{"formula": "VMo2SiN2", "sg": "P4mm", "xc": "PET-OMat-S (machine-learned potential)", "lowest q = 0 optical phonon frequency ν_opt (minus sign if imaginary) [cm⁻¹]": -77.68}
{"formula": "Tl2LiMnH6", "sg": "P-3m1, #164", "case": "P = 6 GPa", "xc": "HSE12s", "total magnetic moment per atom [μB/atom]": 0.2}
{"formula": "strontium peroxide (SrO2)", "sg": "C2/c, #15", "xc": "HSE06", "min. O–1NN distance [Å]": 1.478, "longest O bond length in the first coordination shell [Å]": 1.478}
{"formula": "Mg2HgZnS4", "sg": "R3m", "xc": "r2SCAN", "atomic volume [Å³ per atom]": 23}
{"formula": "KMg3CdP3", "sg": "Pmm2", "xc": "mBEEF", "atomic volume [Å³ per atom]": 24}
{"formula": "Mg4Au8Al3Si", "sg": "Pm-3m", "xc": "SevenNet-l3i5 (machine-learned potential)", "stiffness matrix element C11 [GPa]": 97.72, "stiffness matrix element C12 [GPa]": 101.9, "stiffness matrix element C44 [GPa]": 7.42}
{"formula": "YPt2P2", "sg": "P4/nmm, #129", "xc": "rMS-RPBEl", "enthalpy of formation [eV atom⁻¹]": -1.0}
{"formula": "Au2Ge3", "sg": "P63/mmc, #194", "xc": "HSE06", "calculated energy band gap [eV]": 0.0}
{"formula": "Nb2Pt7", "sg": "C2/m, #12", "xc": "PET-OMat-S (machine-learned potential)", "enthalpy of formation [eV atom⁻¹]": -0.3}
{"formula": "InAl2", "sg": "I4/mmm, #139", "xc": "PBEsol", "lowest q = 0 optical phonon frequency ν_opt (minus sign if imaginary) [cm⁻¹]": 39.63}
{"formula": "HfTiRhAg3", "sg": "P4mm, #99", "xc": "r2SCAN", "near-Fermi-level density of states (DOS, window half-width ≈ 0.2 eV) [states/eV per atom]": 0.448, "spin polarization near the Fermi level [%]": 12.68, "max. atomic spin moment ms [μ_B]": 0.572}
{"formula": "InGeP", "sg": "P3m1, #156", "case": "at the lattice parameters of AlGeP", "xc": "PBEsol", "strong-absorption onset (α = 10 μm⁻¹) [eV]": 1.984, "reflectance at 589 nm [%]": 40.24, "index of refraction at 589 nm": 4.360, "Im(ñ) at 589 nm": 0.672, "index of refraction at 193 nm": 1.186, "Im(ñ) at 193 nm": 2.806}
{"formula": "CaMnPH", "sg": "P63mc, #186", "xc": "WC", "remark": "not the ground state", "total magnetic moment per atom [μB/atom]": 0.9}
{"formula": "YTeF", "sg": "P4/nmm, #129", "xc": "HSE06", "remark": "doubtful: it includes the strain energy of another functional's geometry", "enthalpy of formation [eV atom⁻¹]": -2.8}
{"formula": "CaCu2In", "sg": "R-3m", "xc": "MACE-MPA-0 (machine-learned potential)", "stiffness matrix element C44 [GPa]": 16.88, "Hill-averaged Poisson ratio": 0.273, "longitudinal sound velocity vl (polycrystalline) [km/s]": 3.234, "isotropic aggregate VS [km/s]": 1.806, "Debye characteristic temperature from elastic data [K]": 215.8}
{"formula": "K2H4SnS2O10", "sg": "P-1, #2", "xc": "r2SCAN", "electron effective mass m* [m0]": 2.10}